- CsAgO (space group I4/mmm), (110) surface, ending in 2 Cs over AgO2, from the bulk band edges: r2SCAN+rVV10 ionization energy 3.04 eV
- Na4AgF5 (space group Immm), Ag vacancy: r2SCAN with HSE06 band edges (remark: further charges may be stable; Its formation energy is below zero at every Fermi level, so either the crystal takes up this defect in bulk, or a competing phase that would limit it isn't listed) unpaired-electron count n_unp at a net charge of 0 1, unpaired-electron count n_unp at a net charge of -1 0.00
- La4MnOSe6 (space group P63mc), neutral manganese vacancy, Mn-rich chemical potentials: DFT (r2SCAN) E_form 2.42 eV
- Ba7SrTi8O24 (space group I4mm), neutral O vacancy, site 8d at 0.25 0 0.87, O-rich: DFT (r2SCAN) energy of formation with atoms fixed at their unrelaxed positions 6.37 eV, change in total magnetization 0.0 μ_B
- (10-10) Al5Co2 surface (space group P63/mmc), top layer a half layer of Al, then Al: DFT (r2SCAN) average surface stress (fxx + fyy)/2 (positive in tension) 2.7 N/m
- 4H-silicon carbide, aluminum at the silicon position paired with beryllium at the silicon position: hybrid DFT (HSE06) (-/0) acceptor level above the valence band 0.25 eV, (-/0) acceptor level below the conduction band 2.89 eV, (2-/-) double acceptor level above the valence band 0.86 eV, (2-/-) double acceptor level below the conduction band 2.28 eV, (3-/2-) triple acceptor level above the valence band 1.69 eV, (3-/2-) triple acceptor level below the conduction band 1.45 eV
- Ca(OH)Cl (space group P63mc), Mn on Ca's site: hybrid DFT (HSE06) (+/2+) double donor level above the valence band 0.66 eV, (+/2+) double donor level below the conduction band 6.23 eV, (0/+) donor level above the valence band 1.80 eV, (0/+) donor level below the conduction band 5.10 eV, (3-/0) transition level above the valence band 6.62 eV, (3-/0) transition level below the conduction band 0.28 eV
- (10-11) GeRh3Y2 surface (space group R-3m), top layer a half layer of Rh, then Y: DFT (r2SCAN) vertical relaxation of surface rhodium (negative towards the centre of the slab) -0.13 Å